Compound & Symmetry & Case & Functional & Remark & Result \\
\hline
ordered Mg$_{0.25}$Zn$_{0.75}$Se & P$\bar{4}$3m, cubic & substitutional Si impurity at the Zn site, alloy with an ordered atomic arrangement & r2SCAN meta-GGA & - & number of unpaired electrons per defect of charge +2 0.0; number of unpaired electrons per defect of charge +1 1; number of unpaired electrons per defect of charge 0 0.0 \\
bare Pt(111) & - & Cl atom (in Cl3MoO; bonded to Mo) of the adsorbed product of the step MoOCl4 → MoOCl3* + Cl*, coverage 0.94 per nm² & RPBE ΔSCF on r²SCAN+rVV10 geometries & its lab check passed, but had no case like this; the program warned about the relaxation's electronic state; the product may have lower forms; a charge-transfer final state, so the main line may lie higher & binding energy of the Cl 2p3/2 photoemission line (zero at the Fermi level, calibrated using one measured line) 197.70 eV \\
3C-gallium phosphide & - & pair made of a substitutional Si impurity at the Ga site and a substitutional Te impurity at the P site, charge +1, spin 1/2, about C3v symmetry, nucleus: P with 4 Ga at 2.36 Å, 5.52 Å from the atom with the most spin, mean of 3 alike & DD-PBE0 on HSE06 geometries & this charge is never the stable one; the isotropic part lacks core polarization & isotropic component of the phosphorus-31 hyperfine tensor 45.0 MHz; ³¹P anisotropic hyperfine coupling constant b (A∥ = a + 2b) 3.22 MHz \\
In-Zn-O in the amorphous phase (In:Zn at. ratio 2:1) & - & O atom (bonded to 3 In at 2.07 to 2.18 Å), defect-free, melt-quenched sample 6 & r²SCAN with semicore states & such values missed their lab check; a learned potential made the glass & C_Q(¹⁷O) 1.67 MHz \\
tetragonal P42/nmc HfO$_2$ with Sr and Ta substituting 6.25% and 12.5% of the cations, respectively & - & stress-free, Hf$_{26}$Ta$_4$Sr$_2$O$_{64}$ SQS supercell, one configuration & r²SCAN+rVV10 & the tetragonal cell is distorted, and is tetragonal only on average & mean Z* of Ta 6.23 e; mean Z* of Hf 5.28 e; mean Z* of Sr 2.59 e; mean Z* of O -2.61 e \\
a free-standing (111) film of 5 cation layers cut from non-polar orthorhombic (Pbcn) ZrO2 & - & indexed on a 5.0 × 5.6 × 5.2 Å cell, with 2 H2O taken up on each face per 48 Å² cell & PBEsol on r²SCAN+rVV10 geometries & the same calculation in r2SCAN+rVV10 missed its lab check; the Pbcn crystal isn't quite a minimum; the bare film is only metastable; it may have no barrier to the lower form; only metastable & adsorption energy per H$_2$O relative to the bare film (negative if favorable) -1.631 eV \\
aluminum arsenide & F$\bar{4}$3m, cubic & Be substituting for Al at the As core of the full 60° dislocation, Burgers vector 1/2⟨110⟩, line along ⟨110⟩, glide plane (111), core structure: glide set, with a 5/7 ring and a single period, one defect per 16.1 Å of line & r2SCAN meta-GGA & this method missed its lab check in Si; includes the potential of a charged line, which depends on the cell & defect–dislocation binding energy at midgap E$_F$, q = +1 at the core and q = -1 in the bulk, positive for attraction 0.07 eV; binding energy to the dislocation in charge state -1 (positive = attractive) 0.04 eV \\
SiBrCl(ads) → SiBr(ads) + Cl(ads) on Si-terminated Mo$_5$Si$_3$(110) & - & - & optB88-vdW//rev-vdW-DF2 & the same calculation in rev-vdW-DF2 missed its lab check & barrier height from the adsorbed reactant to the transition state 0.78 eV \\
N on O's site with added F near the interface of amorphous Al2O3 on amorphous InGaZnO4 & - & 0.2 Å into the amorphous InGaZnO4 from interface 1 & HISS & one site in one model; the glass itself may hold the carrier; includes a wider rearrangement of the stack; its depth differs with its charge; the same calculation in HSE06 missed its lab check & (+4/-1) charge transition level above the a-InGaZnO$_4$ VBM 2.92 eV; (+4/-2) charge transition level above the a-InGaZnO$_4$ VBM 2.94 eV \\
Cl dopant at the O site of amorphous Ga-Zn-O with cation ratio Ga:Zn = 5:1 & - & site-averaged value & DD-PBE0 & a learned potential made the glass; not checked against measurements & O vacancy filling energy relative to ½Cl$_2$ (q = 0 empty, q = +1 filled, E$_F$ at the CBM, negative if exothermic) 0.07 eV \\
ZnSe (F-43m) with Al on 3.12% of the Zn sites (6.9×10²⁰ cm⁻³) & - & periodic array of neutral dopants, at the undoped r2SCAN lattice, no spin-orbit coupling & LAK on r²SCAN geometries & the same calculation in HSE06 missed its lab check & computed electron-induced band gap change in the pristine host (jellium model, equal carrier density) -0.006 eV \\
titanium nitride & Fm$\bar{3}$m, cubic & periodically ordered alloy containing 1 Fe_Ti per 8 Ti lattice sites, neutral Ti7FeN8 cell of symmetry Fm-3m, in tension along [100], other stresses relaxed & DFT (PBEsol) & - & true stress σ at a tensile strain of 1% 4.94 GPa; true stress σ at a tensile strain of 2.5% 11.4 GPa; true stress σ at a tensile strain of 5% 20.0 GPa; true stress σ at a tensile strain of 7.5% 26.2 GPa; true stress σ at a tensile strain of 10% 29.9 GPa; true stress σ at a tensile strain of 12.5% 31.8 GPa \\